PBEsol gives Al₂Ga₂PAs₃ (P3m1) (+2% axial strain in the [0001] direction) (remark: doubtful) a mean electron effective mass of 0.08 m_e.

LDA gives LaNa₃As₂ (P3̄m1) a mean electron effective mass of 0.56 m_e.

PBEsol predicts that Al₂InScN₄ (P4/mmm) has a mean electron effective mass of 0.33 m_e.

BEEF-vdW predicts that M'-LuTaO4 (P2/c) (-1% biaxial strain in the (100) plane) has a mean electron effective mass of 2.04 m_e.

PBEsol gives Pb₄ZnS₃Se₂ (I4/mmm) a mean electron effective mass of 0.33 m_e.

SG4 predicts that Sr2HfTiO6 (I4/m) (+1.5% shear strain between [001] and [110]) has a mean electron effective mass of 0.73 m_e.

HSE06+D3(BJ) gives C₁₇H₁₅NS₄ (P1) a mean electron effective mass of 2.92 m_e.

vdW-DF-C09 predicts that AlYCl₆ (C2) (remark: doubtful) has a mean electron effective mass of 1.67 m_e.

PBEsol predicts that cubic perovskite cesium lead bromide (-0.5% axial strain in the [110] direction) has a mean electron effective mass of 0.19 m_e.

r2SCAN+D3(BJ) predicts that Ti₄MgCaO₁₀ (Amm2) (+0.5% axial strain in the [001] direction) (remark: doubtful) has a mean electron effective mass of 1.34 m_e.

r2SCAN+D3(BJ) predicts that Bi3InS6 (R3m) has a mean electron effective mass of 0.24 m_e.

rVV10 gives CBr₄N₂S₃ (Pna2₁) (at 3 GPa) a mean electron effective mass of 3.03 m_e.

PBEsol gives CdZn6S7 (R3m) a mean electron effective mass of 0.16 m_e.

HSE06 predicts that Li₅SbO₅ (C2/m) (with the lattice vectors of Li₅BiO₅) has a mean electron effective mass of 0.51 m_e.

PBEsol predicts that WCdZnCaO₆ (R3) has a mean electron effective mass of 1.48 m_e.

mTASK gives AuScSr₂O₆ (Fm3̄m) (at 9 GPa) (remark: doubtful) a mean electron effective mass of 0.44 m_e.

PBEsol predicts that GeSiCSn (I2₁2₁2₁) (-1% axial strain in the [010] direction) (remark: doubtful: the gap is so narrow that the bands may be inverted) has a mean electron effective mass of 0.29 m_e.

SOGGA11 predicts that C₈H₁₄O₄ (P1) (at 2 GPa) (remark: doubtful) has a mean electron effective mass of 9.25 m_e.

r2SCAN gives SnPbLi₂S₂Se₂ (P4̄2m) (ordering with P2 symmetry, 67% of pairs unlike) a mean electron effective mass of 0.48 m_e.

r2SCAN+D3(BJ) gives bismuth disulfide (C2/m) (+0.8% axial strain in the [001] direction) a mean electron effective mass of 0.44 m_e.

HSE06 predicts that cubic TaBiBa₂O₆ (Fm3̄m) has a mean electron effective mass of 0.70 m_e.

r2SCAN predicts that Bi₄Ca₄K₂RbCs (I4mm) has a mean electron effective mass of 0.19 m_e.

WC predicts that BiSr₂SbO₄BrCl (Pm) has a mean electron effective mass of 0.88 m_e.

r2SCAN+rVV10 predicts that C₁₀H₆Cl₂N₂S₂ (P1̄) (at 2 GPa) has a mean electron effective mass of 0.79 m_e.